First-principles data

Q: What does harmonic transition-state theory on r²SCAN+rVV10//rev-vdW-DF2 give for MoOCl4* → MoCl4* + O* on Mo(110) precovered with 8.0 Cl/nm² (1.12 nm² cell) (remark: the same calculation in rev-vdW-DF2 missed its lab check on clean surfaces' barriers; the layer rearranges into a higher form than its reference, and a lower one may exist; any barrier to entering the layer is left out; may be too fast, as any rise to the separated fragments isn't counted)?
A: The log10 of the reactive sticking coefficient at 300 °C, neglecting site blocking by the layer is 0.0.

Q: What does transition-state theory on HSE06-D3(BJ)//r²SCAN+rVV10 give for tricarbonyl(trimethylenemethane)ruthenium adsorbed on a full inhibitor layer of butyl(dimethylamino)dimethylsilane (bound by SiMe2(nBu)(NMe2) + H* → SiC6H15* + C2H7N; 0.7 per nm²) on SiOCH model surface of methylated a-SiO2 (2.8 Si-CH3/nm², 1.4 OH/nm²) (1.45 nm² cell, gas at 10 Pa) (remark: not checked against measurements; one patch of a glass that a learned potential made; the slab may have a lower form; with estimated vibrations)?
A: The log10 of the equilibrium fractional coverage of the molecular (non-dissociated) precursor state at 250 °C, ignoring its reactions is -8.0.

Q: What does r²SCAN+rVV10 give for HfCl4 adsorbed on clean (111) surface of rhodium (0.99 nm² cell) (remark: r2SCAN+rVV10's magnetism here may be an artefact)?
A: The shortest distance from the molecule's Hf to the surface's Rh is 2.47 Å, the shortest distance from the molecule's Cl to the surface's Rh is 2.41 Å, the maximum relative elongation of the molecule's Hf–Cl bonds on adsorption is 9 % and the Bader net charge of the adsorbate is -0.14 e.

Q: What does HSE06 give for Mo in an interstitial position (Mo_i) in sapphire (Al2O3) (in its lowest form at each charge) (remark: the supercell may bias an open shell's anisotropy; not checked against measurements)?
A: The Fermi level above EV at which the stable charge state changes between +1 and 0, for a hydrostatic volume change of -1.5% is 5.981 eV, the Fermi level above EV at which the stable charge state changes between +1 and 0, for a hydrostatic volume change of +1.5% is 5.989 eV, the Fermi level above EV at which the stable charge state changes between +1 and 0, with -2% biaxial strain in the (001) plane is 5.931 eV, the Fermi level above EV at which the stable charge state changes between +1 and 0, with +2% biaxial strain in the (001) plane is 5.766 eV, the (+1/0) charge transition level above the VBM at -1% strain under uniaxial stress along [100], most favorable defect orientation is 5.987 eV and the (+1/0) charge transition level above the VBM at +1% strain under uniaxial stress along [100], most favorable defect orientation is 5.958 eV.

Q: What does transition-state theory on rev-vdW-DF2//r²SCAN+rVV10 give for dicarbonyl(methylcyclopentadienyl)(nitrosyl)molybdenum adsorbed on a full inhibitor layer of butanethiol (bound by BuSH → C4H9* + S* + ½ H2; 2.7 per nm²), less one molecule per cell, on clean (110) surface of tungsten (1.48 nm² cell) (remark: not checked against measurements; with estimated vibrations)?
A: The molecular desorption activation energy from the local Arrhenius slope at 250 °C is 0.77 eV, the common logarithm of k_des in s⁻¹ for the molecularly adsorbed species leaving intact at 150 °C is 8.7, the common logarithm of k_des in s⁻¹ for the molecularly adsorbed species leaving intact at 250 °C is 10.5 and the common logarithm of k_des in s⁻¹ for the molecularly adsorbed species leaving intact at 350 °C is 11.6.

Task: estimate the r²SCAN+rVV10 result for brookite TiO2:Mg (1 Mg_Ti + 1 V_O per 16 f.u.) (lowest arrangement found, stress-free, space group P1) (remark: not checked against measurements; the brookite cell's phonons weren't tested).
Answer: mean distance between titanium and its coordinating neighbours 1.934 Å, effective CN of Ti atoms 5.6, mean distance between magnesium and its coordinating neighbours 1.994 Å and effective CN of Mg atoms 5

Q: What does HSE06-D3(BJ)//r²SCAN+rVV10 give for the reaction Zr(NH2)3* + F* + NH3(g) → Zr(NH2)4* + HF(g) at a top Zr atom (originally bonded to 6 F) on β-ZrF4(100) surface (1.54 nm² cell) (remark: not checked against measurements; a state may be metastable)?
A: The reaction energy for uptake of the ligand is 1.17 eV.

Q: What does r²SCAN+rVV10 give for a free-standing (110) film of 7 cation layers cut from zinc blende (F-43m) GaN (indexed on a 4.5 × 4.5 × 4.5 Å cell, bare) (remark: not checked against measurements)?
A: The in-plane polar displacement of cations relative to anions at the film centre (magnitude) is 0.029 Å and the out-of-plane cation–anion polar displacement magnitude δ⊥ at the film center is 0.000 Å.